Calculated properties

Within BEEF-vdW, ordered Cd<sub>0.5</sub>Zn<sub>0.5</sub>S(010) [Pmc2<sub>1</sub>] (20.6 Å film) (remark: doubtful: it includes the strain energy of another functional's geometry) is found to have a surface energy of 0.44 J/m².
Within PET-OMat-S (machine-learned potential), V<sub>2</sub>MoB<sub>4</sub>(100) [Immm] (7.5 Å film) is found to have a surface energy of 3.34 J/m².
Within DFT (r2SCAN), ordered Cd<sub>0.4</sub>Zn<sub>0.6</sub>S<sub>0.8</sub>Se<sub>0.2</sub>(100) [Imm2] (7.9 Å film) is found to have a surface energy of 0.45 J/m².
Within PET-OMat-S (machine-learned potential), Cs<sub>2</sub>NaTiCl<sub>6</sub>(110) [Fm-3m] (10.9 Å film) is found to have a surface energy of 0.18 J/m².
Within r²SCAN+SOC, Rh(0001) [R-3m] (19.6 Å film) is found to have a surface energy of 2.14 J/m².
The (100) surface of CaZn3Ge2 [C2/m] (14.4 Å film) was studied in HSE12s (remark: doubtful: it includes the strain energy of another functional's geometry), where its surface energy equals 0.90 J/m².
Within HSE12, HfNi<sub>2</sub>Te<sub>3</sub>(110) [C2/m] (11.2 Å film) (remark: doubtful: it includes the strain energy of another functional's geometry) is found to have a surface energy of 0.32 J/m².
TaW<sub>2</sub>Mo(010) [Imm2] (4.5 Å film) was studied in optB86b-vdW (remark: doubtful: it includes the strain energy of another functional's geometry), where its surface energy equals 3.30 J/m².
Within DFT (r2SCAN), NbMoRuC(11-20) [P-6m2] (7.5 Å film) is found to have a surface energy of 2.67 J/m².
CaAg<sub>4</sub>P<sub>2</sub>(001) [P4<sub>2</sub>/mnm] (8.2 Å film) was studied in hybrid DFT (HSE06) (remark: doubtful: it includes the strain energy of another functional's geometry), where its surface energy equals 0.69 J/m².
Hf<sub>2</sub>CSn(11-20) [R3m] (9.9 Å film) was studied in SevenNet-0 (machine-learned potential), where its surface energy equals 1.70 J/m².
Within PBEsol+D3, CsCuF<sub>3</sub>(100) [P4/mbm] (12.9 Å film) (remark: doubtful: it includes the strain energy of another functional's geometry) is found to have a surface energy of 0.40 J/m².
Within WC, Ga<sub>2</sub>Al<sub>2</sub>BAs<sub>5</sub>(11-20) [R3m] (3.9 Å film) (remark: doubtful: it includes the strain energy of another functional's geometry) is found to have a surface energy of 0.56 J/m².
Within DFT (r2SCAN), PdNi<sub>3</sub>(11-20) [R-3m] (7.7 Å film) is found to have a surface energy of 1.98 J/m².
Within DFT-PBEsol, Pb<sub>5</sub>CdSe<sub>6</sub>(010) [C2/m] (12.8 Å film) is found to have a surface energy of 0.39 J/m².
Within SevenNet-0+D3(BJ) (machine-learned potential), Ca<sub>2</sub>PbSnO<sub>6</sub>(010) [P2<sub>1</sub>/c] (8.7 Å film) is found to have a surface energy of 1.32 J/m².
Within DFT-PBEsol, the (001) surface of Zr2CoGe [P21/m] (13.7 Å film) is found to have a surface energy of 1.88 J/m².
K<sub>5</sub>H<sub>3</sub>F<sub>2</sub>(010) [C2/m] (5.8 Å film) was studied in DFT-PBEsol, where its surface energy equals 0.37 J/m².
Within DFT-PBEsol, Ca<sub>2</sub>NCl(11-20) [P6<sub>3</sub>/mmc] (7.2 Å film) is found to have a surface energy of 0.95 J/m².
YGeS(100) [I4/mmm] (5.6 Å film) was studied in hybrid DFT (HSE06) (remark: doubtful: it includes the strain energy of another functional's geometry), where its surface energy equals 1.12 J/m².
BaSr<sub>2</sub>Zn(110) [P4/mmm] (11.2 Å film) was studied in optB88-vdW (remark: doubtful: it includes the strain energy of another functional's geometry), where its surface energy equals 0.66 J/m².
Ti<sub>2</sub>NiAu(110) [P4mm] (4.5 Å film) was studied in BEEF-vdW (remark: doubtful: it includes the strain energy of another functional's geometry), where its surface energy equals 1.61 J/m².
Within PET-OMat-S (machine-learned potential), the (0001) surface of Pd3AuBi2Sb6 [R-3] (3.7 Å film) is found to have a surface energy of 0.36 J/m².
The (010) surface of Pd5Au [C2/m] (16.6 Å film) was studied in optB88-vdW (remark: doubtful: it includes the strain energy of another functional's geometry), where its surface energy equals 1.85 J/m².